[HSE06] monoclinic HfO2 in P21/c, magnesium–fluorine complex (Mg_Hf–F_i) (remark: Mg_Hf–F_i can rearrange into a lower defect; F_i can rearrange into a lower defect): pair binding energy for (Mg_Hf-F_i)^{3-} formed from Mg_Hf^{2-} + F_i^{-} (energy cost of separating the pair) = -0.06 eV